DFT results

When a surface Ru atom (bonded to 3 H and 9 Ru, and to Si of the adsorbate; 0.1 Å above the adsorbate-free surface's top heavy atom) beside intact adsorbed SiH3(NEt2) on Ru(0001) fully covered with fcc-site H (coverage 0.99 per nm²) is calculated with r²SCAN+rVV10, the shortest bond length Ru-H is 1.87 Å, the longest bond length Ru-H is 1.93 Å, the shortest bond length Ru-Ru is 2.65 Å, the longest bond length Ru-Ru is 2.75 Å and the bond length Ru-Si (to the adsorbate) is 2.90 Å.